{"compound": "BaY6Si3B6O24F2", "space_group": "P3m1", "method": "r2SCAN + spin-orbit coupling", "r2SCAN band gap with spin-orbit coupling [eV]": 5.92}